First-principles data

HSE run on ordered Ba0.75Ca0.25Te (Cmmm, orthorhombic) finished: theoretical energy gap = 2.26 eV
rev-vdW-DF2 run on NaRhS2 (P-3m1, trigonal), (11-20) facet, t_film = 10.8 Å finished: theoretical energy gap = 0.28 eV